First-principles data

When the gas-phase dissociative electron attachment e⁻ + InMe(OAc) → InMe + OAc⁻ is calculated with PBE0-D3(BJ)//ωB97X-D3(BJ) (remark: not checked against measurements), the 0 K thermochemical threshold energy is -0.24 eV.